Calculated properties

Q: What does HSE06-D3(BJ)//r2SCAN+rVV10 give for the etch step (*N)2(*NH)SiF + HCl(g) → (*N)2SiClF···*NH2 (HCl adding across the Si-N back bond (to *NH)) on amorphous Si3N4 with 4.3 NH2 and 4.3 NH per nm² (at the Si that starts bonded to F at 1.61, N at 1.70, N at 1.78 and N at 1.82 Å, 1.16 nm² cell) (remark: one patch of a glass that a learned potential made; one site of one small amorphous model; the surface is metastable, as it has a lower form)?
A: The computed band gap of the thin slab before the reaction step, including surface states is 4.58 eV, the highest occupied level of the slab relative to the vacuum level before reaction is -5.38 eV and the lowest unoccupied orbital energy of the initial slab on the absolute vacuum scale is -0.80 eV.

Task: estimate the HSE06-D3(BJ)//r2SCAN+rVV10 result for the etch step (*O)2SiF2 + HF(g) → (*O)SiF3 + *OH (HF breaking the Si-O back bond, with a neighbouring group of the surface as the proton's relay; once the site has reacted with 1 HF) on amorphous SiO2 surface with 1.4 free OH/nm² (at the Si that starts bonded to F at 1.58, F at 1.58, O at 1.59 and O at 1.61 Å, whose 1.61 Å bond breaks, 1.45 nm² cell) (remark: one patch of a glass that a learned potential made; one site of one small amorphous model; the surface is metastable, as it has a lower form).
Answer: computed band gap of the thin slab before the reaction step, including surface states 7.12 eV, highest occupied level of the slab relative to the vacuum level before reaction -9.14 eV and lowest unoccupied orbital energy of the initial slab on the absolute vacuum scale -2.01 eV

Q: What does HSE06-D3(BJ)//r2SCAN+rVV10 give for the etch step F2(g) → F (on a further I) + F (on a further I), with none of the surface's bonds parted, and I-I formed (the first reaction of F2 near the Si-Si dimer bond of (*Si)2(*SiI)SiI) on Si(100)-(2×1), with one I on each dimer atom (1.18 nm² cell) (remark: includes the strain of a crowded layer; its k-points omit Γ, so the gap may be too wide)?
A: The computed band gap of the thin slab before the reaction step, including surface states is 1.84 eV, the highest occupied level of the slab relative to the vacuum level before reaction is -5.86 eV, the lowest unoccupied orbital energy of the initial slab on the absolute vacuum scale is -4.01 eV and the computed energy gap Eg of the thin slab with its surface states after reaction, before product desorption is 1.57 eV.

Task: estimate the HSE06-D3(BJ)//r2SCAN+rVV10 result for the etch step F2(g) → F (on a further Ge and a further Si) + F (on the site's neighbour Si), with the surface's Ge-Si parted (the first reaction of F2 near the Ge-Si dimer bond of (*Ge)(*Si)(*SiF)GeF) on (100) surface of Si0.5Ge0.5 in the 2×1 reconstruction with one F at each end of every dimer (at a site with one Ge that starts bonded to F at 1.75, Si at 2.40, Si at 2.47 and Ge at 2.44 Å, 1.22 nm² cell) (remark: its k-points omit Γ, so the gap may be too wide; one random arrangement of the alloy).
Answer: computed band gap of the thin slab before the reaction step, including surface states 1.82 eV, highest occupied level of the slab relative to the vacuum level before reaction -7.38 eV, lowest unoccupied orbital energy of the initial slab on the absolute vacuum scale -5.55 eV and computed energy gap Eg of the thin slab with its surface states after reaction, before product desorption 1.63 eV